Simulation summary

β-Si3N4(0001) with 6.0 NH2 and 6.0 NH per nm², reaction N-H* + Si(nPr)Cl3 → N-Si(nPr)Cl2* + HCl (first ligand exchange), 1.50 nm² cell; transition-state theory on RPBE//r2SCAN+rVV10 (remark: r2SCAN+rVV10 missed its lab check on barriers); log10 of the number of barrier crossings per second per free site from the gas at 1 Torr, 100 °C: -15.1; log10 of the number of barrier crossings per second per free site from the gas at 1 Torr, 200 °C: -12.1; log10 of the number of barrier crossings per second per free site from the gas at 1 Torr, 300 °C: -10.1; log10 of the number of barrier crossings per second per free site from the gas at 1 Torr, 400 °C: -8.7
amorphous SiO2 with 4.1 × 10¹⁴ F atoms/cm², etch step (*O)2SiF2 + H(g) → (*O)SiHF2 + *O• (H• breaking the Si-O back bond, from the Si side), at a site with one Si that starts bonded to F at 1.56, F at 1.58, O at 1.60 and O at 1.61 Å, whose 1.60 Å bond breaks, 1.45 nm² cell; transition-state theory on HSE06-D3(BJ)//r2SCAN+rVV10 with a CCSD(T) cluster correction (remark: this method missed its lab check on barriers; a lower path may exist; one patch of a glass that a learned potential made; one site of one small amorphous model; semilocal DFT tends to lower or remove radicals' barriers; the surface is metastable, as it has a lower form); decadic logarithm of the barrier-crossing frequency per vacant site in s⁻¹ from the gas at 1 Torr and 25 °C: -44.5; decadic logarithm of the barrier-crossing frequency per vacant site in s⁻¹ from the gas at 1 Torr and 250 °C: -23.1; decadic logarithm of the barrier-crossing frequency per vacant site in s⁻¹ from the gas at 1 Torr and 600 °C: -11.7
clean strained Ge(001)-(2×1), ε∥ = −1.5%, reaction AsH3(g) → AsH2* + H* (dissociative adsorption) at the two atoms of one dimer (bare Ge and bare Ge), 2.48 nm² cell; transition-state theory on rev-vdW-DF2//r2SCAN+rVV10 (remark: r2SCAN+rVV10 missed its lab check on barriers); log10 of the number of barrier crossings per second per free site from the gas at 1 Torr, 300 °C: 0.9; log10 of the number of barrier crossings per second per free site from the gas at 1 Torr, 400 °C: 1.1; log10 of the number of barrier crossings per second per free site from the gas at 1 Torr, 500 °C: 1.3; log₁₀ of the first-order rate constant for reaction from the adsorbed state, in s⁻¹, at 300 °C: 6.4; log₁₀ of the first-order rate constant for reaction from the adsorbed state, in s⁻¹, at 400 °C: 7.3; log₁₀ of the first-order rate constant for reaction from the adsorbed state, in s⁻¹, at 500 °C: 8.0
H/Si(111) at a coverage of one H on every top-layer Si atom, etch step (*Si)3Si(NH2) + H2O(g) → (*Si)2Si(NH2)(OH) + *SiH (H2O breaking the Si-Si back bond), 1.15 nm² cell; transition-state theory on rev-vdW-DF2//r2SCAN+rVV10 (remark: r2SCAN+rVV10 missed its lab check on barriers); decadic logarithm of the barrier-crossing frequency per vacant site in s⁻¹ from the gas at 1 Torr and 25 °C: -25.3; decadic logarithm of the barrier-crossing frequency per vacant site in s⁻¹ from the gas at 1 Torr and 250 °C: -13.8; decadic logarithm of the barrier-crossing frequency per vacant site in s⁻¹ from the gas at 1 Torr and 600 °C: -7.5; base-10 logarithm of the first-order rate constant in s⁻¹ for reaction of the adsorbed reactant at 25 °C: -19.7; base-10 logarithm of the first-order rate constant in s⁻¹ for reaction of the adsorbed reactant at 250 °C: -6.7
otherwise H-covered Ge(001)-2×1, reaction SiH2Cl2(g) → SiH2Cl* + Cl* (dissociative adsorption; SiH2Cl goes to the Ge atom and Cl to the Si atom) at the two atoms of one dimer (bare Ge and bare Si), 2.56 nm² cell; transition-state theory on rev-vdW-DF2//r2SCAN+rVV10 (remark: r2SCAN+rVV10 missed its lab check on barriers; a barrierless path may exist); log10 of the number of barrier crossings per second per free site from the gas at 1 Torr, 300 °C: 1.7; log10 of the number of barrier crossings per second per free site from the gas at 1 Torr, 400 °C: 1.6; log10 of the number of barrier crossings per second per free site from the gas at 1 Torr, 500 °C: 1.6; log₁₀ of the first-order rate constant for reaction from the adsorbed state, in s⁻¹, at 300 °C: 10.0; log₁₀ of the first-order rate constant for reaction from the adsorbed state, in s⁻¹, at 400 °C: 10.2; log₁₀ of the first-order rate constant for reaction from the adsorbed state, in s⁻¹, at 500 °C: 10.4
H-covered 4H-SiC(000-1) with bilayer steps, reaction CH4(g) + H* → CH3* + H2(g) (exchange with a surface group; the two bonds swap partners) at a surface Si atom at a step's edge, 2.62 nm² cell; transition-state theory on rev-vdW-DF2//r2SCAN+rVV10 (remark: not checked against measurements); log10 of the number of barrier crossings per second per free site from the gas at 1 Torr, 1100 °C: -8.4; log10 of the number of barrier crossings per second per free site from the gas at 1 Torr, 1350 °C: -6.4; log10 of the number of barrier crossings per second per free site from the gas at 1 Torr, 1600 °C: -5.0
hydroxylated monoclinic ZrO2(-111), with 4.5 bridging OH per nm², reaction O-Zr(C5H5)(NMe2)2* + O3 → O-Zr(NMe2)2(C5H5O3)* (oxidant's insertion; following O-H* + ZrCp(NMe2)3 → O-Zr(C5H5)(NMe2)2* + HNMe2; the grafted Zr is bonded to two O of the surface), 1.33 nm² cell; transition-state theory on RPBE//r2SCAN+rVV10 (remark: not checked against measurements; a higher saddle may lie on the way; one determinant describes ozone poorly); log10 of the number of barrier crossings per second per free site from the gas at 1 Torr, 200 °C: -3.7; log10 of the number of barrier crossings per second per free site from the gas at 1 Torr, 300 °C: -2.7; log10 of the number of barrier crossings per second per free site from the gas at 1 Torr, 400 °C: -2.0
bare Al(111), etch step SF6(g) → 3 F (each on 1 Al) + SF3 (near the surface, with no covalent bond to it), where the SF3 is held as a cation (SF6 breaking its S-F bond), 1.10 nm² cell; transition-state theory on RPBE//r2SCAN+rVV10 (remark: not checked against measurements; a structure isn't fully relaxed); common logarithm of the reaction frequency per free site in s⁻¹ at 25 °C, gas supplied at 1 Torr: 0.6; common logarithm of the reaction frequency per free site in s⁻¹ at 250 °C, gas supplied at 1 Torr: 2.0; common logarithm of the reaction frequency per free site in s⁻¹ at 600 °C, gas supplied at 1 Torr: 3.1
bare monoclinic HfO2(-111), etch step CHF3(g) → CF2 (near the surface, with no covalent bond to it) + F (on 1 Hf) + H (on 1 O) (CHF3 breaking its C-F bond), 1.31 nm² cell; transition-state theory on rev-vdW-DF2//r2SCAN+rVV10 (remark: not checked against measurements; a lower path may exist); common logarithm of the reaction frequency per free site in s⁻¹ at 25 °C, gas supplied at 1 Torr: -4.8; common logarithm of the reaction frequency per free site in s⁻¹ at 250 °C, gas supplied at 1 Torr: -1.9; common logarithm of the reaction frequency per free site in s⁻¹ at 600 °C, gas supplied at 1 Torr: -0.1; log10 of the first-order rate constant in s⁻¹ for reaction of the adsorbed reactant at 25 °C: -1.9; log10 of the first-order rate constant in s⁻¹ for reaction of the adsorbed reactant at 250 °C: 4.5; log10 of the first-order rate constant in s⁻¹ for reaction of the adsorbed reactant at 600 °C: 8.1